| crystal | case | functional | remark | result |
|---|---|---|---|---|
| CH2OH* dissociation into CH2* and OH* on Ni(111) | - | optB88-vdW//rev-vdW-DF2 | the same calculation in rev-vdW-DF2 missed its lab check | barrier height from the adsorbed reactant to the transition state 0.63 eV |
| non-crystalline Al2O3 with 7.2 surface OH groups per square nanometer | MoO2Cl2 adsorbed on a full inhibitor layer of pyridine (bound by pyridine → pyridine*; 0.9 per nm²), in-plane cell area 1.11 nm², pressure of the gas 10 Pa | transition-state theory on rev-vdW-DF2//r2SCAN+rVV10 | not checked against measurements; one patch of a glass that a learned potential made; the slab has a lower form; with estimated vibrations | common logarithm of the fraction of sites occupied by the intact molecule at equilibrium at 400 °C, disregarding reactions -3.1 |
| pristine W(110) | reaction [C6H13S]* + HfCl4 → Cl* + [C6H13S]HfCl3 at a full inhibitor layer of hexanethiol (bound by HexSH → C6H13S* + ½ H2; 6.1 per nm²), supercell area of 1.48 nm² | r2SCAN+rVV10 | not checked against measurements | energy of the separated products relative to the separated reactants 2.51 eV |
| gaseous La(OH) | name: hydroxolanthanum | r2SCAN-D4//ωB97X-D3(BJ) | - | triplet energy relative to the singlet (without ZPE) 0.06 eV |